- 4H-SiC (P63mc), Cl on C's site next to Ga on Si's site, in its lowest form at each charge: HSE06 hybrid DFT (remark: not checked against measurements) defect relaxation volume in charge state +2 at E_F = E_VBM 13.4 Å3, relaxation volume of the defect with charge +2, electron chemical potential at the CBM 14.2 Å3, ∂E^f/∂ε_biax, (001) plane, tensile ε > 0, q = +2, E_F = VBM -420 meV/%, dE_f/dε for uniaxial stress ∥ [100] (ε > 0 in tension, q = +2, E_F = E_VBM, min. over orientations) -185 meV/%, maximum strain derivative of the defect formation energy over orientations, uniaxial tension along [100], charge state +2, Fermi level at the VBM -157 meV/%